Computed values

Calculations on a neutral vacant I site in Rb₃OI (P6₃/mmc, hexagonal) (30-atom cell, μ_i = μ_i(pure element)) with DFT-LDA (remark: doubtful: it includes the strain energy of another functional's geometry) yield a defect formation energy of 3.98 eV.

Calculations on a neutral vacant Ca site in calcium rhodium phosphide Ca₂Rh₃P (R-3m, rhombohedral) (24-atom cell, μ_i = μ_i(pure element)) with DFT (PBEsol) yield a defect formation energy of 2.24 eV.

With HSE06 hybrid DFT, we obtain for a neutral vacant Ge site in GeAl₂O₄ (Ama2, orthorhombic) (42-atom cell, μ_i = μ_i(pure element)) a defect formation energy of 4.48 eV.

Calculations on a neutral Si vacancy (next to 3 Hf, 5 Si and 2 Ti) in Hf2Ti2GeSi7 (C2) (24-atom cell, from the pure elements) with HSE06 hybrid DFT (remark: doubtful: it includes the strain energy of another functional's geometry) yield a defect formation energy of 2.58 eV.

With DFT (PBEsol), we obtain for a neutral O interstitial in Ca2ScPt4Si3 (C222) (30-atom cell, from the pure elements) a defect formation energy of -3.03 eV.

With PBEsol+D3(BJ), we obtain for a neutral vacant Pb site (next to 3 S and 3 Se) in Mg₂Pb₃S₄Se (C2/m, monoclinic) (30-atom cell, μ_i = μ_i(pure element)) (remark: doubtful: it includes the strain energy of another functional's geometry) a defect formation energy of 2.39 eV.

With DFT (PBEsol), we obtain for a neutral Te-on-Se antisite (site 1 of 2) in Zn₆S₃Se₂Te (Cm, monoclinic) (36-atom cell, μ_i = μ_i(pure element)) a defect formation energy of 0.79 eV.

Calculations on a neutral Al-on-Pt antisite in Y4PtAl3 (Pmm2) (32-atom cell, from the pure elements) with DFT (PBEsol) yield a defect formation energy of 1.72 eV.

With DFT (PBEsol), we obtain for a neutral native N interstitial in Sc₃GeN₂ (P6₃/mmc, hexagonal) (36-atom cell, μ_i = μ_i(pure element)) a defect formation energy of -0.06 eV.

Calculations on a neutral Ba-on-Sr antisite in BaSrBiAt (R3m, rhombohedral) (28-atom cell, μ_i = μ_i(pure element)) with HSE06 hybrid DFT yield a defect formation energy of -0.23 eV.

With DFT (PBEsol), we obtain for a neutral vacant La site in La₂Cr₂CSi₂ (I4/mmm, tetragonal) (35-atom cell, μ_i = μ_i(pure element)) a defect formation energy of 2.98 eV.

With SevenNet-0 (machine-learned potential), we obtain for a neutral vacant Al site (next to 2 Al and 10 Ni) in Ni₇Al₃ intermetallic (C2/m, monoclinic) (Ni-rich environment, 30 atoms per supercell) a defect formation energy of 1.20 eV.